When dissolved Zn in MoC (P-6m2) (rich limits set by the pure elements or spontaneous vacancies, ignoring other compounds) is calculated with RPBE on r²SCAN geometries (remark: the same calculation in r2SCAN missed its lab check), the equilibrium activation energy Q for diffusion via C vacancies in the Mo-rich limit, measured from its lowest-energy site is 4.25 eV and the Q (V_C mechanism, equilibrium, C-rich, from the most stable site) is 5.36 eV.